Calculated properties

* MoSSe [Pmma], neutral Se vacancy defect, 24-atom cell, from the pure elements: r2SCAN+D3(BJ) E_f 3.2 eV
* LiPd2 [Fd-3m], neutral Li vacancy defect, 24-atom cell, Li-rich: LAK (remark: doubtful: it includes the strain energy of another functional's geometry) E_f 1.9 eV